DFT results

GaN(0001), with NH2 on three in four of the top Ga atoms and NH3 on the rest, after adsorbing 7.6 HF per nm², reaction HF(g) → HF(surface, split or whole), 1.05 nm² cell; (RPA+rSE)@PBEsol//r2SCAN+rVV10 (remark: not checked against measurements; the polar slab has an unscreened field); mean reaction energy (from zero up to this coverage): -1.39 eV
silver (111) surface, bare before adsorption, with 1.2 × 10¹⁴ N atoms/cm² adsorbed, reaction N(g) → N(surface), 0.86 nm² cell; RPBE//r2SCAN+rVV10 (remark: r2SCAN+rVV10 missed its lab check); mean reaction energy (from zero up to this coverage): -1.73 eV
Ge(110) with a full H monolayer, one per outermost Ge, plus 0.7 adsorbed O per nm², reaction 1/2 O2(g) → O(surface), 1.36 nm² cell; rev-vdW-DF2//r2SCAN+rVV10 (remark: r2SCAN+rVV10 missed its lab check on metals); mean reaction energy (from zero up to this coverage): -2.52 eV
I-covered ZrN(100) at a coverage of 2.4 I atoms/nm², starting from the clean surface, reaction HI(g) → I(surface) + 1/2 H2(g), 0.84 nm² cell; RPBE//r2SCAN+rVV10 (remark: not checked against measurements); mean reaction energy (from zero up to this coverage): -1.92 eV